{"formula": "orthorhombic HgNa₂O₂", "sg": "Fddd", "xc": "r²SCANh", "formation enthalpy [eV per atom]": -1.13}
{"formula": "rhombohedral chromium tribromide", "sg": "R3̄", "xc": "r²SCAN+rVV10", "magnetic moment per atom [μ_B/atom]": 0.75, "measured": "saturation moment per atom 0.75 μB"}
{"formula": "orthorhombic terbium tritelluride", "sg": "Cmcm", "xc": "r²SCAN+rVV10", "mass density [g/cm3]": 7.46, "energy above the convex hull of competing phases [meV per atom]": -23, "DOS at the Fermi level [per eV per atom]": 0.19}
{"formula": "orthorhombic CrMg₂F₆", "sg": "Pmn2₁", "xc": "r²SCAN+rVV10", "magnetic moment per atom [μ_B/atom]": 0.00}
{"formula": "orthorhombic perovskite GaYO₃", "xc": "HSE", "theoretical direct gap Eg^dir [eV]": 5.82}
{"formula": "monoclinic PdHgSe₂", "sg": "C2/m", "xc": "vdW-DF-cx", "mean atomic volume [Å^3/atom]": 22.6}
{"formula": "monoclinic Mn₃AgO₆", "sg": "P2/m", "xc": "r²SCAN+U", "mean atomic volume [Å^3/atom]": 12.6}
{"formula": "LiVO3", "sg": "P21/m", "case": "no spin", "xc": "r²SCAN", "formation enthalpy [eV per atom]": -2.45}
{"formula": "triclinic FeNa₄O₅", "sg": "P1̄", "xc": "r²SCAN+U", "formation enthalpy [eV per atom]": -1.44}
{"formula": "tetragonal In₃Mn₂Li₃O₈", "sg": "P4̄m2", "xc": "r²SCAN+U", "highest magnetic moment on any atom [Bohr magnetons]": 4.23, "magnetization [T]": 0.00, "energy gain of the FM state over the most stable alternative spin configuration [meV per magnetic atom]": -45}
{"formula": "Li3Ca4Y2Al9", "sg": "R-3m", "xc": "r²SCAN", "formation enthalpy [eV per atom]": -0.32}
{"formula": "rhombohedral cesium dichlorobromide", "sg": "R3̄m", "xc": "r²SCAN+rVV10", "mass density [g/cm3]": 3.70, "energy above the convex hull of competing phases [meV per atom]": -68, "cohesive energy of the solid [eV per atom]": 2.56}
{"formula": "orthorhombic CeBa₃S₇", "sg": "Imm2", "xc": "r²SCAN+rVV10", "magnetic moment per atom [μ_B/atom]": 0.00}
{"formula": "tetragonal Pd₂BiLiO₄", "sg": "P4/nmm", "xc": "GGA-PBE", "magnetic moment per atom [μ_B/atom]": 0.00}
{"formula": "HgPd3S4", "sg": "Pm-3n", "xc": "r²SCAN", "mean atomic volume [Å^3/atom]": 18.4}
{"formula": "monoclinic GaZn₂Ge₂As₅", "sg": "C2", "xc": "r²SCAN", "magnetic moment per atom [μ_B/atom]": 0.00}